Computed values

[DFT-PBEsol] CrFrTe2 [No. 166]: elastic constant C44 = 23.01 GPa, largest spin moment on one atom = 3.171 μB, Poisson's ratio (Hill average) = 0.256, longitudinal speed of sound in a polycrystal = 3.057 km/s, transverse speed of sound in a polycrystal = 1.751 km/s, elastic Debye temperature = 182.9 K
[BEEF-vdW] BiLiMnO [No. 51]: net magnetic moment = 0.00 μB/atom
[DFT-PBEsol] Al3Pt5 [No. 65]: volume = 14.4 Å³/atom
[DFT-r2SCAN] Mg2TlY3 [No. 164]: density of states within about 0.2 eV of the Fermi level = 0.780 states/eV per atom, shear modulus (Hill average) = 30.96 GPa, Young's modulus (Hill average) = 77.33 GPa, elastic constant C11 = 107.5 GPa, elastic constant C12 = 30.71 GPa, elastic constant C13 = 17.23 GPa
[HSE06+BSE] LuO4Y [No. 8] (remark: doubtful): binding energy of the lowest direct exciton = 2.050 eV, energy of the lowest bright exciton = 3.862 eV, refractive index at 589 nm with excitons = 2.006
[PET-OMAD-S (machine-learned potential)] ordered Sn3Te0.5Se0.5 [No. 25]: volume = 27.7 Å³/atom
[r2SCAN-L] CoCr [No. 221] (remark: doubtful): net magnetic moment = 1.51 μB/atom
[DFT-r2SCAN] Cd6W [No. 225]: bulk modulus = 88 GPa
[DFT (LDA)] Au4ZnCdO8 [F-43m] (remark: doubtful: the cells may be in different spin or electronic states, so their differences needn't come from the stated change): density of states within about 0.4 eV of the Fermi level = 0.885 states/eV per atom
[r2SCAN+rVV10] HfSSe3Sn [No. 6]: mean distance from the Hf site to its 6 nearest neighbours = 2.647 Å
[r2SCAN+D3(BJ)] O3Sb2 [No. 11], pressurized to 6 GPa (remark: doubtful): hole mass (harmonic mean over directions) = 0.820 m_e
[DFT-HSE06] InAlSe2 [P4/mmm]: density of states within about 0.2 eV of the Fermi level = 0.387 states/eV per atom, mean Fermi velocity = 9.233 10⁵ m/s
[SCAN] Ba2GaNbO6 [Fm-3m]: volume = 13.2 Å³/atom
[HSE06@PBE] cubic Cl6K2Te: calculated smallest direct gap = 3.510 eV
[DFT-PBEsol] CaLaSe2 [No. 123]: lowest optical phonon at the zone centre (negative if imaginary) = 79.03 cm⁻¹
[DFT-r2SCAN] F6MnRb2 [No. 186], antiferromagnetic order between adjacent (0001) planes: largest spin moment on one atom = 2.781 μB, energy relative to the ferromagnetic start = 0.16 meV per Mn atom
[DFT-r2SCAN] CaGeNa2 [No. 225]: calculated band gap = 0.34 eV
[DFT-r2SCAN] Cu3V [No. 225]: density = 8.403 g/cm³, mean distance to the nearest neighbour = 2.494 Å, lattice constant a = 5.759 Å, mean distance from the Cu site to its 12 nearest neighbours = 2.622 Å
[DFT-PBEsol] AlCo3Fe2 [No. 12]: formation energy = -0.16 eV/atom
[DFT-HSE06] ordered LiHf0.5Zr1.5N3 [No. 8]: shortest distance from N to its first shell of neighbours = 2.097 Å, longest distance from N to its first shell of neighbours = 2.427 Å
[MACE-MPA-0 (machine-learned potential)] GdMoO4 [No. 141]: elastic constant C44 = 30.50 GPa, Poisson's ratio (Hill average) = 0.380, longitudinal speed of sound in a polycrystal = 5.142 km/s, transverse speed of sound in a polycrystal = 2.260 km/s, elastic Debye temperature = 304.7 K
[r2SCAN+D3(BJ)] 1T-NbS2: formation energy = -1.26 eV/atom; vs experimental value: NbS2 (phase not stated): formation enthalpy = -356 kJ/mol (298.15 K)
[DFT-r2SCAN] Mg2Se4Sn [No. 36]: formation energy = -0.93 eV/atom
[HSE06+D3] SnBiSe3 [R-3], +1.6% biaxial strain in the (0001) plane, other dimensions held: mean distance to the nearest neighbour = 2.641 Å, shortest distance from Bi to its first shell of neighbours = 2.967 Å, longest distance from Bi to its first shell of neighbours = 3.022 Å
[SevenNet-l3i5 (machine-learned potential)] Lu2O [No. 164]: formation energy = -1.79 eV/atom
[DFT-PBEsol] Bi2SbSc6Te3 [No. 12]: volume = 25.1 Å³/atom
[optB88-vdW] AlFe3Ti2 [No. 123]: density of states within about 0.2 eV of the Fermi level = 0.909 states/eV per atom
[DFT-PBEsol] Al2InNSb2 [No. 8]: density of states within about 0.2 eV of the Fermi level = 0.252 states/eV per atom
[DFT-r2SCAN] Al4C2SSe [I-4]: lattice constant a = 5.094 Å, lattice constant c = 9.738 Å, density = 3.194 g/cm³, mean distance to the nearest neighbour = 2.079 Å
[r2SCAN+D3(BJ)] TiW2O8 [P-3m1]: mean electron effective mass = 0.88 m_e
[SevenNet-l3i5 (machine-learned potential)] Ca4GeS3Te2 [No. 5]: volume = 27.1 Å³/atom
[PET-OMat-S (machine-learned potential)] Sc6HfGeN [F-43m]: bulk modulus = 65 GPa